Simulation summary

crystal & symmetry & theory & mean atoms-in-molecules (AIM) basin volume for V [Å³] & mean atoms-in-molecules (AIM) basin volume for Mo [Å³] & mean atoms-in-molecules (AIM) basin volume for Al [Å³] \\
\hline
Al2 Mo5 V1 & P-4m2, no. 115 & DFT (r2SCAN) & 11.2 & 17.9 & 9.2 \\